Computed values

Mg₃CdO₄ in R-3m; LDA; mean electron effective mass: 0.34 m_e
Mg₂AsH in R-3m; TM; mean electron effective mass: 0.40 m_e
CsNa₂I₃ in P-3m1; rSCAN; mean electron effective mass: 0.34 m_e
AgInI₄ in I-4; PBEsol; mean electron effective mass: 0.36 m_e
Mg₂Cd₄S₅Se in Pmm2; r2SCAN; mean electron effective mass: 0.27 m_e
BaCdO₂ in P3₁21; LDA; mean electron effective mass: 0.41 m_e
PbGe₃O₈ in Cmmm; r2SCAN; mean electron effective mass: 0.18 m_e
MgZn₂SeTe₂ in P3m1; LDA; mean electron effective mass: 0.10 m_e
Ag₂SnS₂Te in Imm2; r2SCAN; mean electron effective mass: 0.09 m_e
PbSiS₄ in I-4; mTASK; mean electron effective mass: 0.75 m_e
BaTaN3 in Cmcm; r2SCAN; mean electron effective mass: 0.49 m_e
NaLiV₂S₄ in P-3m1; PBEsol; mean electron effective mass: 0.87 m_e
Fr₂Na₃I₂Cl₃ in Cm; HLE17; mean electron effective mass: 0.41 m_e
CsAcSe₂ in P6₃/mmc; r2SCAN; mean electron effective mass: 0.56 m_e
CaCu₂SiTe₄ in I-42m; r²SCAN+D4; mean electron effective mass: 0.56 m_e
Y₂SnMoO₈ in I-4; PBEsol (remark: doubtful); mean electron effective mass: 3.35 m_e
GaVO₄ (gallium vanadate) in C2/m; r2SCAN (remark: doubtful); mean electron effective mass: 1.93 m_e
Cd₂Zn₅Te₇ in R3m; r2SCAN; mean electron effective mass: 0.11 m_e
Rh4Bi4SeS3 in R3; r2SCAN; mean electron effective mass: 0.47 m_e
NaLiIn2O4 in I-4; r2SCAN; mean electron effective mass: 0.33 m_e
Zn₂GeSiAs₄ in I-4; PBEsol (remark: doubtful); mean electron effective mass: 0.05 m_e
K₄SeS₃ in P3m1; LDA; mean electron effective mass: 0.53 m_e
In₂LuAlSe₄S₂ in P1; r2SCAN; mean electron effective mass: 0.18 m_e
Pb₂InO₃F in P4/nmm; r2SCAN; mean electron effective mass: 0.53 m_e
Na₂HfBrI₅ in I4mm; TASK (remark: doubtful); mean electron effective mass: 1.41 m_e
SrYAgS3 in Cmcm; PBEsol; mean electron effective mass: 0.76 m_e
Ag₃Co₃SeS₅ in Cm; r2SCAN; mean electron effective mass: 0.41 m_e
MgZnSe₂ in Cm; PBEsol; mean electron effective mass: 0.14 m_e
YGeTe₃ in P-31m; rVV10; mean electron effective mass: 0.36 m_e
SrCa4O5 in C2/m; r2SCAN (remark: doubtful); mean electron effective mass: 0.56 m_e
CsNaPtH₂ in R3m; PBEsol; mean electron effective mass: 0.68 m_e
Cs4MoWO4S4 in C2; LDA (remark: doubtful: it relaxed to a cell whose proportions differ from the given one's by over 8%); mean electron effective mass: 1.28 m_e